First-principles data

Task: estimate the r2SCAN ΔSCF result for a Ti atom (bonded to 5 N at 2.05 to 2.16 Å; 2.1 Å from the defect's centre; in the electrode's outer plane) at an O vacancy (2.0 Å into the monoclinic HfO2(010) from the electrode's outer plane) in a stack of monoclinic HfO2(010) between TiN(001) electrodes (remark: atoms' shifts narrowly missed their lab check; one small model of the interface; the stack has a lower, rebuilt form).
Answer: XPS binding-energy shift of Ti 2p from the same atom's defect-free value -0.32 eV

Q: What does r2SCAN ΔSCF give for vanadium incorporated on the Ti sublattice in anatase TiO2 (charge +1, atom: Ti with 6 O at 1.91 to 2.09 Å, 3.0 Å from the defect) (remark: such values missed their lab check, which had only other elements)?
A: The binding-energy shift of the Ti 2p photoemission peak from its position in the defect-free material is 0.09 eV, the initial-state Ti 2p binding-energy shift with respect to the pristine crystal is 0.12 eV and the final-state contribution to the Ti 2p core-level shift relative to the perfect crystal is -0.03 eV.